crystal, space group, system, theory, result
RbPtO6I, P312, "(11-20) surface, 7.8 Å film", r2SCAN+D3(BJ), specific surface energy 1.18 J/m^2
Sn2InNi8, Immm, -, DFT-PBEsol, N(E) within ~0.4 eV of E_F 0.948 states/eV per atom
HfZrNbN3, P-6m2, "neutral N vacancy (next to 3 Nb and 3 Zr), 48-atom cell", DFT-PBEsol, N(E) within ~0.4 eV of E_F 0.306 states/eV per atom
CrTi3Zr2N6, Amm2, "neutral vacancy on the N sublattice (VN) (site 3 of 6), 24-atom cell", DFT-PBEsol, N(E) within ~0.4 eV of E_F 0.409 states/eV per atom; spin polarization near E_F 1.78 %; net spin magnetization integrated over the cell 4.886 μB; maximum site-projected spin moment 2.169 μB